Calculated properties

Compound & System & Functional & Lowest of the three F normal-mode frequencies in a rigid host [cm^-1] & Vibrational wavenumber of F in the frozen host (intermediate mode of three) [cm^-1] & Frequency ν of the stiffest of the three localized F modes with the host held fixed [cm^-1] \\
\hline
F at a subsurface interstitial site of Cu(111) & 2.0 F atoms/nm², most stable site up to 2.15 Å deep & rev-vdW-DF2 & 266 & 273 & 319 \\